Calculated properties

Task: estimate the r2SCANh result for SiN [Pbca, orthorhombic].
Answer: electronic permittivity 4.72, lowest optical vibration at Γ 157 cm⁻¹ and highest vibration at Γ, with the longitudinal shift 1082 cm⁻¹

Q: What does r2SCAN meta-GGA give for the (101) ordered HgAs1.5P0.5 surface [P21, monoclinic]?
A: The ionization energy is 4.83 eV.

Q: What does r2SCAN+U give for FeWO3N [P-1]?
A: The net magnetic moment is 0.00 μB/atom.

Q: What does r2SCAN meta-GGA give for the (110) β-WSnO4 surface?
A: The surface energy is 0.28 J/m2.

Task: estimate the r2SCAN meta-GGA result for TcIrMg2O6 [P-1, triclinic].
Answer: density 6.85 g/cm³, energy above competing phases 72 meV/atom and cohesive energy 5.29 eV/atom

Q: What does DFT (PBEsol) give for the (100) AuOs2Zr3Sb3 surface [Imm2, orthorhombic]?
A: The surface energy is 1.69 J/m2.

Q: What does HSE06 hybrid DFT give for Nb2Au3Cu3Te8 [R3m, rhombohedral]?
A: The computed least direct gap is 1.72 eV.

Task: estimate the HSE06 hybrid DFT result for Mn2Gd2O7 [Fd-3m, cubic].
Answer: computed least direct gap 2.48 eV and computed band gap with spin-orbit coupling 2.47 eV

Q: What does LDA against the same mixture relaxed again give for CaNbN2 [R-3m] (compare: mixture)?
A: The energy in LDA above the mixture of its competing phases is -72 meV per atom.

Q: What does perturbation theory (r2SCAN) give for KIn3Se4 [I422] (temperature: 600, bands: hse06, carriers: electrons, doping: 19)?
A: The electronic permittivity, as AMSET was given it is 7.7.

Q: What does TASK give for BeZn4O5 [P21, monoclinic]?
A: The computed excess of the least direct gap over the band gap in TASK is 0.00 eV.

Q: What does r2SCAN meta-GGA give for Ni3Ge [I4/mmm, tetragonal]?
A: The formation energy is -0.20 eV/atom.
In experiments on Ni3Ge (Pm-3m), the formation enthalpy is -117 kJ/mol.